formula & symmetry & theory & result \\
\hline
NiPt$_{3}$Zn$_{4}$ & P2/m & r2SCAN & density 13.81 g/cm³; energy above competing phases 20 meV/atom; cohesive energy 3.97 eV/atom; states at Fermi level 0.23 per eV per atom \\
Ca4MgTe5 & R-3m & r2SCAN+rVV10 & density 4.43 g/cm³; energy above competing phases 33 meV/atom; cohesive energy 4.03 eV/atom \\